Within PBEsol, Ta8Ru3Cd in P4/mmm is found to have a bulk modulus K of 219 GPa. Within PET-OMAD-S (machine-learned potential), Nb3Mo2Ru in Cmmm is found to have a bulk modulus K of 216 GPa. Mg5PrY2 in I4/mmm was studied in SevenNet-0 (machine-learned potential), where its bulk modulus K equals 41 GPa. Within PET-OMat-S (machine-learned potential), In7P6Sb in R3m is found to have a bulk modulus K of 53 GPa. Within vdW-DF3-opt1, BaPbI in R-3m is found to have a bulk modulus K of 19 GPa. Li2Pb2Se3 in C2/m (in the Li2Sn2Se3 lattice) was studied in PET-MAD-S 1.6 (machine-learned potential), where its bulk modulus K equals 30 GPa. Within SevenNet-l3i5 (machine-learned potential), TaVSi3C5 in Cm is found to have a bulk modulus K of 188 GPa. Sr2Ir2Al7Cd in P2/m was studied in PET-MAD-S 1.6 (machine-learned potential), where its bulk modulus K equals 67 GPa. Within BEEF-vdW, ScNiLiAl in F-43m is found to have a bulk modulus K of 88 GPa. Within PBEsol, MgCd3Se3Te in Amm2 is found to have a bulk modulus K of 47 GPa. Sr5Bi2OS in P4/mmm was studied in SevenNet-0 (machine-learned potential), where its bulk modulus K equals 40 GPa. NaInMoF6 in P312 (in the NaInTiF6 lattice) was studied in PET-OMat-S (machine-learned potential), where its bulk modulus K equals 26 GPa.